Compound; Symmetry; Case; Method; Remark; Result
C10H10F6IN2P; C2/m, No. 12; -1% equibiaxial strain in (100); DFT-LDA; -; hole mass (harmonic mean over directions) 1.666 m_e
Ba4GeBr10; I4/m; -; HSE06 hybrid DFT; doubtful; hole mass (harmonic mean over directions) 0.972 m_e
CuBS2; P2_1, No. 4; uniaxial strain ε = +1.5% along [001]; r2SCAN meta-GGA; doubtful; hole mass (harmonic mean over directions) 1.624 m_e
GeH4 (germane); I-43m, No. 217; at a pressure of 1 GPa; DFT-LDA; -; hole mass (harmonic mean over directions) 0.691 m_e
Li3VO4; P2/c; -3% uniaxial strain along [010]; DFT-LDA; -; hole mass (harmonic mean over directions) 1.449 m_e
Cs2SrTe2O8; R-3m; -; r2SCAN meta-GGA; doubtful; hole mass (harmonic mean over directions) 8.586 m_e
C8H32N4O16P4; I-4; at 4 GPa; TASK; doubtful; hole mass (harmonic mean over directions) 6.328 m_e
LaSn2TaO6; Fm-3m; -; GGA-PBEsol; -; "hole mass (harmonic mean over directions) 0.438 m_e; median energy of the optical transitions 4.305 eV"
Cs2CdClI3; Immm, No. 71; -; rSCAN; doubtful; hole mass (harmonic mean over directions) 2.260 m_e
Cd5SeTe4; I-4m2; -; GGA-PBEsol; -; hole mass (harmonic mean over directions) 0.137 m_e
SrTiF6 (strontium hexafluorotitanate); R-3m, No. 166; -; GGA-PBEsol; doubtful; hole mass (harmonic mean over directions) 2.826 m_e
BiNS2F6; Cmmm, No. 65; applied [100]–[010] shear of +0.75%; PBEsol+D3; doubtful; hole mass (harmonic mean over directions) 3.109 m_e
C4H5BrClN3; P-1, No. 2; -; HSE06+D3; doubtful; hole mass (harmonic mean over directions) 1.823 m_e
Cs2UO2Cl4; C2/m; +0.75% biaxial strain in the (001) plane; HSE06 hybrid DFT; doubtful: the differences between the cells may be largely numerical noise or rounding; hole mass (harmonic mean over directions) 4.254 m_e
C2N2O; Cmce; -; optB86b-vdW; doubtful; hole mass (harmonic mean over directions) 2.381 m_e
C7H7NO2S4; P2_1/c, No. 14; at a pressure of 1 GPa; r2SCAN+D3(BJ); doubtful; hole mass (harmonic mean over directions) 4.649 m_e